{"compound": "Sn₄S₅", "space_group": "I4/m, no. 87", "system": "(110) biaxial strain, ε = +1.2%", "method": "HSE06 hybrid DFT", "volume per atom [Å3/atom]": 24.8}